First-principles data

## trigonal Co$_3$Al$_2$Fe in P-3m1
PBE results
resistivity times mean free path, ρλ (mean over directions): 17.93 10⁻¹⁶ Ω m²
resistivity times mean free path, ρλ (in the basal plane): 15.78 10⁻¹⁶ Ω m²
resistivity times mean free path, ρλ (along c): 24.64 10⁻¹⁶ Ω m²

## L10 NiPd
PBEsol results
resistivity times mean free path, ρλ (mean over directions): 4.449 10⁻¹⁶ Ω m²
resistivity times mean free path, ρλ (in the basal plane): 4.417 10⁻¹⁶ Ω m²
resistivity times mean free path, ρλ (along c): 4.517 10⁻¹⁶ Ω m²

## trigonal Fe$_2$NiAl$_3$ in P-3m1
PBEsol results
resistivity times mean free path, ρλ (mean over directions): 12.74 10⁻¹⁶ Ω m²
resistivity times mean free path, ρλ (in the basal plane): 12.19 10⁻¹⁶ Ω m²
resistivity times mean free path, ρλ (along c): 14.02 10⁻¹⁶ Ω m²
energy of mixing from FeAl and NiAl in the Pm-3m structure: -22.53 meV/atom
Poisson's ratio (Hill average): 0.228
longitudinal speed of sound in a polycrystal: 7.650 km/s

## L10 NiPt
PBEsol results
resistivity times mean free path, ρλ (mean over directions): 4.675 10⁻¹⁶ Ω m²
resistivity times mean free path, ρλ (in the basal plane): 4.640 10⁻¹⁶ Ω m²
resistivity times mean free path, ρλ (along c): 4.745 10⁻¹⁶ Ω m²

## tetragonal CoAu in P4/mmm
PBEsol results
resistivity times mean free path, ρλ (mean over directions): 6.797 10⁻¹⁶ Ω m²
resistivity times mean free path, ρλ (in the basal plane): 6.962 10⁻¹⁶ Ω m²
resistivity times mean free path, ρλ (along c): 6.489 10⁻¹⁶ Ω m²

## fcc Pd
PBE results
resistivity times mean free path, ρλ (mean over directions): 4.333 10⁻¹⁶ Ω m²
Poisson's ratio (Hill average): 0.386
longitudinal speed of sound in a polycrystal: 4.415 km/s
transverse speed of sound in a polycrystal: 1.901 km/s
elastic Debye temperature: 257.7 K
lab value: Poisson's ratio = 0.375, longitudinal speed of sound = 4372 m/s (polycrystal, 293 K), transverse speed of sound = 1932 m/s, or 1.932 km/s (polycrystal, 293 K), Debye temperature = 274 K (bulk value)

## tetragonal FeCu in P4/mmm
PBEsol results
remark: doubtful
resistivity times mean free path, ρλ (mean over directions): 5.801 10⁻¹⁶ Ω m²
resistivity times mean free path, ρλ (in the basal plane): 5.231 10⁻¹⁶ Ω m²